Formula, Symmetry, System, Functional, Result
vanadium gallium carbide (V3GaC2), P63/mmc, -, HSE06, density of states N(E) averaged over approximately EF ± 0.4 eV 0.342 states/eV per atom
mercury indium gallium selenide (HgInGa4Se8), P-42m, -, HSE06, density of states N(E) averaged over approximately EF ± 0.4 eV 0.252 states/eV per atom
barium vanadium oxide (BaV3O8), C2/m, -, PBEsol, density of states N(E) averaged over approximately EF ± 0.4 eV 0.308 states/eV per atom; spin polarization P close to the Fermi level 77.54 %; maximum spin magnetic moment on a single atom 0.805 μB
ScHf2Fe9, R-3m, +1.5% biaxial strain in the (0001) plane, PBEsol, density of states N(E) averaged over approximately EF ± 0.4 eV 1.045 states/eV per atom; spin polarization P close to the Fermi level -6.10 %; maximum spin magnetic moment on a single atom 1.897 μB; average in-plane stress (σxx + σyy)/2 (tensile > 0) 4.255 GPa
Mn3Al2B2, Cmmm, spins alternating (100) planes, PBEsol, density of states N(E) averaged over approximately EF ± 0.4 eV 0.686 states/eV per atom; maximum spin magnetic moment on a single atom 1.693 μB; E − EFM (FM-initialized reference) 1.72 meV per Mn atom
Nb-W-Fe compound Nb3WFe2, P4/mmm, ferromagnetic (100) sheets with alternating magnetization, MVS, density of states N(E) averaged over approximately EF ± 0.4 eV 1.069 states/eV per atom; maximum spin magnetic moment on a single atom 2.444 μB
Ti-Ni compound Ti3Ni4, R-3, -, PBEsol, density of states N(E) averaged over approximately EF ± 0.4 eV 0.895 states/eV per atom
zirconium molybdenum phosphide (ZrMo6P4), P-6m2, -, TASK, density of states N(E) averaged over approximately EF ± 0.4 eV 0.614 states/eV per atom
titanium tantalum carbide (Ti3TaC3), Cmcm, under biaxial strain of +0.8% in the (010) plane, r2SCAN+SOC, density of states N(E) averaged over approximately EF ± 0.4 eV 0.356 states/eV per atom
SnPt4S7Se3, P3m1, under an applied pressure of 3 GPa, LDA, density of states N(E) averaged over approximately EF ± 0.4 eV 0.158 states/eV per atom
Pt-Cu-Zn compound Pt3CuZn4, Cmcm, -, BEEF-vdW, density of states N(E) averaged over approximately EF ± 0.4 eV 0.260 states/eV per atom
Zr4S2Se5Te, P3m1, -1.5% biaxial (0001) strain at constant perpendicular cell length, r2SCAN+D3(BJ), density of states N(E) averaged over approximately EF ± 0.4 eV 0.178 states/eV per atom; elastic strain energy 5.039 meV atom⁻¹; average in-plane stress (σxx + σyy)/2 (tensile > 0) -2.067 GPa
ordered Ta1.5Nb0.5Mo, I4/mmm, +1% biaxial (001) strain at constant perpendicular cell length, r2SCAN, density of states N(E) averaged over approximately EF ± 0.4 eV 1.000 states/eV per atom; elastic strain energy 4.914 meV atom⁻¹; average in-plane stress (σxx + σyy)/2 (tensile > 0) 4.780 GPa
Ga7P2N4Sb, R3m, -, r2SCAN, density of states N(E) averaged over approximately EF ± 0.4 eV 0.110 states/eV per atom
Ti3Rh6SnGe2, Immm, -, r2SCAN, density of states N(E) averaged over approximately EF ± 0.4 eV 0.488 states/eV per atom
Ti-Nb-Ni compound Ti2Nb4Ni9, Cm, -, r2SCAN+rVV10, density of states N(E) averaged over approximately EF ± 0.4 eV 0.901 states/eV per atom
cadmium mercury oxide (Cd5HgO6), C2/m, under biaxial strain of -0.8% in the (001) plane, r2SCAN, density of states N(E) averaged over approximately EF ± 0.4 eV 0.245 states/eV per atom; elastic strain energy 1.150 meV atom⁻¹; average in-plane stress (σxx + σyy)/2 (tensile > 0) -1.575 GPa
Mn4Pd8MgGaBi2, C2/m, -, HSE06, density of states N(E) averaged over approximately EF ± 0.4 eV 0.275 states/eV per atom; spin polarization P close to the Fermi level -7.27 %; maximum spin magnetic moment on a single atom 4.506 μB
cobalt nickel silver antimonide (CoNiAgSb4), C2/m, under biaxial strain of -1% in the (010) plane, r2SCAN, density of states N(E) averaged over approximately EF ± 0.4 eV 0.503 states/eV per atom
ordered In2.5Ga0.5Se4, I-4, lattice parameters set to In5GaS8 values, OFR2, density of states N(E) averaged over approximately EF ± 0.4 eV 0.209 states/eV per atom
vanadium sulfide (V9S8), P1, -, PBEsol, density of states N(E) averaged over approximately EF ± 0.4 eV 0.601 states/eV per atom
yttrium indium oxide (Y6In3O2), I4/mmm, under biaxial strain of +1.6% in the (001) plane, r2SCAN+D3(BJ)-ATM, density of states N(E) averaged over approximately EF ± 0.4 eV 0.454 states/eV per atom; elastic strain energy 4.574 meV atom⁻¹; average in-plane stress (σxx + σyy)/2 (tensile > 0) 1.955 GPa
lead mercury telluride (PbHgTe2), C2/m, R-3m-type ordering, r2SCAN, density of states N(E) averaged over approximately EF ± 0.4 eV 0.313 states/eV per atom; E − E(C2/m ordering) 3.730 meV atom⁻¹
Mo-Co-Pt compound MoCo2Pt, I4/mmm, under an applied pressure of 2.5 GPa, PBEsol, density of states N(E) averaged over approximately EF ± 0.4 eV 1.183 states/eV per atom; maximum spin magnetic moment on a single atom 0.862 μB
ordered TiSe0.75Te1.25, Cm, -, r2SCAN+rVV10, density of states N(E) averaged over approximately EF ± 0.4 eV 0.533 states/eV per atom
Mn-Cr-Co compound Mn14CrCo, P4/mmm, under an applied pressure of 12 GPa, r2SCAN, density of states N(E) averaged over approximately EF ± 0.4 eV 1.270 states/eV per atom
VMo3SSe7, Pm, -, r2SCAN-L, density of states N(E) averaged over approximately EF ± 0.4 eV 0.317 states/eV per atom
MnGa2BiO8, Cmmm, -, LDA, density of states N(E) averaged over approximately EF ± 0.4 eV 0.297 states/eV per atom; spin polarization P close to the Fermi level 52.63 %; maximum spin magnetic moment on a single atom 1.866 μB
Ga4Al2N3AsP2, R3, +0.8% biaxial strain in the (0001) plane, rMS-RPBEl, density of states N(E) averaged over approximately EF ± 0.4 eV 0.072 states/eV per atom
Zr3P4, I-43d, -, LDA, density of states N(E) averaged over approximately EF ± 0.4 eV 0.241 states/eV per atom
HfTaTeSSe2, C2/m, under biaxial strain of -0.8% in the (010) plane, rev-vdW-DF2, density of states N(E) averaged over approximately EF ± 0.4 eV 0.407 states/eV per atom; elastic strain energy 0.889 meV atom⁻¹; average in-plane stress (σxx + σyy)/2 (tensile > 0) -0.687 GPa
o-Ni4B3, -, under an applied pressure of 3 GPa, r2SCAN, density of states N(E) averaged over approximately EF ± 0.4 eV 0.322 states/eV per atom